a silicon dangling bond back-bonded to three N atoms with an Br atom added, near the interface of Si3N4 on the polar faces of GaN (interface 2 between GaN (N face, (000-1)) and amorphous Si3N4, 1.0 Å into the Si3N4) was studied in HISS (remark: one site in one model; the site was built around H, so may be tight; a lower structure may be missing; the defect moves or rebonds away from this site; not checked against measurements), where its energy change upon passivation, with atoms supplied by or released as Br2 molecules and the Fermi energy at the center of the GaN bandgap (negative when exothermic) equals -0.65 eV and its passivation ΔE (exothermic negative) for reaction with HBr giving off 1/2 H2, Fermi level at gap center of GaN equals -0.09 eV. An ordered monolayer of the carboxylic acid C9H18O2 (R-COOH → RCOO* + ½ H2, R = octyl) on clean NiAl(110) was studied in BEEF-vdW on rev-vdW-DF2 geometries (remark: this kind of calculation missed its lab check), where its preferred areal density based on per-molecule energy (3.46 versus 4.33) equals 4.33 molecules/nm². The vacancy-vacancy pair (V_Ga–V_P) in zinc blende gallium monophosphide in F-43m (charge -2, atom: P with 3 Ga at 2.31 to 2.32 Å, 2.1 Å from the defect) was studied in HSE06 ΔSCF on r2SCAN geometries (remark: such values missed their lab check, which had only other elements; one k-point can split like atoms by about 0.3 eV), where its P 2p binding energy shift with respect to the pristine bulk equals -1.47 eV. The band of the Al-C stretch of CH3 bonded to Al (mixed with the skeletal bend at Al bonded to two C and two O; rock of CH3 bonded to Al; one mode per cell) at the reacting site after the step O-H* + AlMe3 → O-AlMe2* + CH4 on hydroxylated monoclinic HfO2(-111), with 2.3 terminal OH and 2.3 bridging OH per nm² (1.3 nm² cell) was studied in DFT-PBEsol (remark: such values missed their lab check in r2SCAN+rVV10; the product may have lower forms), where its harmonic vibrational frequency equals 652 cm⁻¹. an intermediate complex in the ligand exchange RhCl3 + BBr3 → RhBrCl2 + BBr2Cl in the gas phase (in the singlet state, with the new bonds and those yet to be cleaved) was studied in PBE0-D3(BJ)//ωB97X-D3(BJ) (remark: not checked against measurements; a ground state's spin is unsure), where its H(298 K) − ΣH(free reactants, 298 K) equals -111.9 kJ mol⁻¹. the Ti(OH)3-NHTi(OH)3 + HBr reaction in water (Ti–N cleavage, cluster model of an oxidized Ti nitride surface) (microsolvated by 3 additional H2O, c(preassociated etchant) = 1 mol/L, entering ligand first adds to the metal center) was studied in ωB97M-V/SMD//B3LYP-D4 (remark: this method missed its lab check; no saddle was found, so a constrained structure stands in for it; includes the metal's uptake of water; the metal may hold too few waters; forms with a further bridge, which can be much lower, were left out), where its ΔE_elec of the Ti–N bond-breaking transition state TS2 vs. separated reactants equals -96.7 kJ mol⁻¹. An ordered monolayer of the sulfonic acid C8H18O3S (R-SO3H → RSO3* + ½ H2, R = octyl) on bare Rh(111) was studied in r2SCAN+rVV10 on rev-vdW-DF2 geometries (remark: this kind of calculation missed its lab check), where its SAM packing density with the lowest energy per adsorbate (3.22 vs 4.02 vs 4.6) equals 4.02 molecules/nm². Sn on Al's site in GaAlSb2 in P-4m2 (an ordered alloy) was studied in DFT-HSE06 (remark: this method missed its lab check), where its maximum stable charge state, q_max equals 1 e and its lowest value of q among the stable charge states equals 0.00 e.